Computed values

With r²SCAN, we obtain for Be₂SiC₂ [P4₂/nmc, #137] a crystallographic density Dx of 2.84 g/cm³, a decomposition energy (negative if stable) of 187 meV atom⁻¹ and a cohesion energy of 5.61 eV atom⁻¹. Calculations on Ba₈Zr₃Sb₄O₂₄ [Pm-3m, #221] with r²SCAN yield a crystallographic density Dx of 6.53 g/cm³, a decomposition energy (negative if stable) of 5 meV atom⁻¹ and a cohesion energy of 5.72 eV atom⁻¹. Calculations on AlTi2S6 [P-31m] with vdW-DF3-opt2 yield a crystallographic density Dx of 3.13 g/cm³, a decomposition energy (negative if stable) of 106 meV atom⁻¹ and a density of states at the Fermi level of 0.33 per eV per atom. With r²SCAN, we obtain for HfNiB₂ [Cmcm, #63] a crystallographic density Dx of 10.71 g/cm³, a decomposition energy (negative if stable) of 46 meV atom⁻¹, a cohesion energy of 6.65 eV atom⁻¹ and a density of states at the Fermi level of 0.25 per eV per atom. With r2SCAN+rVV10, we obtain for Sr3SnO [P63/mmc] a crystallographic density Dx of 4.79 g/cm³, a decomposition energy (negative if stable) of 35 meV atom⁻¹ and a cohesion energy of 4.12 eV atom⁻¹. When Sr3SnO (perovskite type, Pm-3m) is measured, the density is 4.78 g/cm³. Calculations on Pb₆Y₂HfSn₂Te₁₃ [P-1, #2] with r2SCAN+rVV10 yield a crystallographic density Dx of 7.01 g/cm³, a decomposition energy (negative if stable) of 42 meV atom⁻¹ and a cohesion energy of 3.78 eV atom⁻¹. Calculations on HfRe2N6 [Pbcn] with r2SCAN+rVV10 yield a crystallographic density Dx of 7.76 g/cm³, a decomposition energy (negative if stable) of 219 meV atom⁻¹ and a cohesion energy of 6.02 eV atom⁻¹. With r2SCAN+rVV10, we obtain for CsGd₂AlTa₂O₁₀ [P2₁/c, #14] a crystallographic density Dx of 7.70 g/cm³, a decomposition energy (negative if stable) of 14 meV atom⁻¹ and a cohesion energy of 7.01 eV atom⁻¹. Calculations on Rb₂MgAlGe₂ [Pccm, #49] with r²SCAN yield a crystallographic density Dx of 3.49 g/cm³, a decomposition energy (negative if stable) of 27 meV atom⁻¹, a cohesion energy of 2.65 eV atom⁻¹ and a density of states at the Fermi level of 0.48 per eV per atom. With HSEsol, we obtain for Cu₁₆Hg₈Si₇PoTe₃₂ [Cm, #8] a crystallographic density Dx of 6.62 g/cm³ and a decomposition energy (negative if stable) of 24 meV atom⁻¹. Calculations on LiThCu4 [Cmmm] with r²SCAN yield a crystallographic density Dx of 8.80 g/cm³, a decomposition energy (negative if stable) of 47 meV atom⁻¹, a cohesion energy of 3.93 eV atom⁻¹ and a density of states at the Fermi level of 0.82 per eV per atom. Calculations on ScO₂ [C2/m, #12] with r²SCAN yield a crystallographic density Dx of 4.04 g/cm³, a decomposition energy (negative if stable) of 77 meV atom⁻¹ and a cohesion energy of 6.38 eV atom⁻¹. With GGA-PBEsol, we obtain for MgCuP [P-62m, #189] a crystallographic density Dx of 4.58 g/cm³, a decomposition energy (negative if stable) of 9 meV atom⁻¹ and a density of states at the Fermi level of 0.03 per eV per atom. With r²SCAN, we obtain for CaHfN₂ [P6₃/mmc, #194] a crystallographic density Dx of 7.89 g/cm³ and a cohesion energy of 6.32 eV atom⁻¹. Calculations on Li₂MgZn₂Sn₂S₈ [P-4, #81] with r²SCAN yield a crystallographic density Dx of 3.30 g/cm³ and a cohesion energy of 3.51 eV atom⁻¹. With r²SCAN, we obtain for Cr₅Te₆ [R-3, #148] a crystallographic density Dx of 6.27 g/cm³, a decomposition energy (negative if stable) of 2 meV atom⁻¹, a cohesion energy of 3.26 eV atom⁻¹ and a density of states at the Fermi level of 0.35 per eV per atom. Calculations on Ni₄Mn₄Ti₇TaO₂₄ [R3, #146] with r²SCAN yield a crystallographic density Dx of 5.35 g/cm³, a decomposition energy (negative if stable) of 33 meV atom⁻¹, a cohesion energy of 6.12 eV atom⁻¹ and a density of states at the Fermi level of 0.25 per eV per atom. With r²SCAN, we obtain for CsTaAs₂ [C2/c, #15] a crystallographic density Dx of 5.02 g/cm³, a decomposition energy (negative if stable) of 192 meV atom⁻¹ and a cohesion energy of 4.02 eV atom⁻¹. With r2SCAN+rVV10, we obtain for NaBa2La5Zn16Al8 [P4/mmm] a crystallographic density Dx of 5.40 g/cm³, a decomposition energy (negative if stable) of 7 meV atom⁻¹, a cohesion energy of 3.02 eV atom⁻¹ and a density of states at the Fermi level of 0.36 per eV per atom. With r²SCAN, we obtain for LiMg2Al2PTe4 [P21/c] a crystallographic density Dx of 3.66 g/cm³, a decomposition energy (negative if stable) of 84 meV atom⁻¹ and a cohesion energy of 3.30 eV atom⁻¹. Calculations on Ba3InAs3 [Pnma] with r2SCAN+rVV10 yield a crystallographic density Dx of 5.36 g/cm³, a decomposition energy (negative if stable) of -36 meV atom⁻¹ and a cohesion energy of 3.88 eV atom⁻¹. Calculations on Lu₂Zr₂O₇ [P-1, #2] (spin polarisation off) with r²SCAN yield a crystallographic density Dx of 6.63 g/cm³ and a cohesion energy of 7.35 eV atom⁻¹. Calculations on KMnSe₂ [I-4m2, #119] with r²SCAN yield a crystallographic density Dx of 3.92 g/cm³, a decomposition energy (negative if stable) of 115 meV atom⁻¹, a cohesion energy of 3.26 eV atom⁻¹ and a density of states at the Fermi level of 0.40 per eV per atom. With r2SCAN+rVV10, we obtain for Rb₂ZnCl₄ [Pnma, #62] a crystallographic density Dx of 3.07 g/cm³, a decomposition energy (negative if stable) of -19 meV atom⁻¹ and a cohesion energy of 3.22 eV atom⁻¹. Calculations on GdGe16PTe30 [P1] with r2SCAN+rVV10 yield a crystallographic density Dx of 5.44 g/cm³, a decomposition energy (negative if stable) of 73 meV atom⁻¹ and a cohesion energy of 3.15 eV atom⁻¹. With r²SCAN, we obtain for Be₃N₂ [Pn-3m, #224] (spin polarisation off) a crystallographic density Dx of 2.75 g/cm³ and a cohesion energy of 5.11 eV atom⁻¹. In experiments on Be3N2 (Mn2O3 type, Ia-3), the density is 2.7 g/cm³ (X-ray). With r²SCAN, we obtain for Sc₁₇TaMo₂TcO₃₆ [P1, #1] a crystallographic density Dx of 4.67 g/cm³, a decomposition energy (negative if stable) of 19 meV atom⁻¹ and a cohesion energy of 6.89 eV atom⁻¹. With r2SCAN+U, we obtain for hollandite TiO₂ a crystallographic density Dx of 3.43 g/cm³ and a decomposition energy (negative if stable) of 65 meV atom⁻¹. As measured, TiO2 (I4/m) has a density of 3.46 g/cm³ (hollandite TiO2(H)). Calculations on CuS₂ [Pbcn, #60] with r²SCAN yield a crystallographic density Dx of 4.25 g/cm³, a cohesion energy of 3.36 eV atom⁻¹ and a density of states at the Fermi level of 0.621 per eV per atom. When CuS2 (pyrite type, Pa-3) is measured, the density is 4.24 g/cm³. With r²SCAN, we obtain for Li₂Zr₃N₄ [P3m1, #156] a crystallographic density Dx of 5.75 g/cm³, a decomposition energy (negative if stable) of 20 meV atom⁻¹, a cohesion energy of 5.95 eV atom⁻¹ and a density of states at the Fermi level of 0.14 per eV per atom. With r²SCAN, we obtain for Ni₅AlP [P4/mmm, #123] a crystallographic density Dx of 7.37 g/cm³, a decomposition energy (negative if stable) of 124 meV atom⁻¹, a cohesion energy of 4.73 eV atom⁻¹ and a density of states at the Fermi level of 0.26 per eV per atom. With r2SCAN+rVV10, we obtain for KMgHfF₇ [Cmcm, #63] a crystallographic density Dx of 4.62 g/cm³, a decomposition energy (negative if stable) of 15 meV atom⁻¹ and a cohesion energy of 5.44 eV atom⁻¹.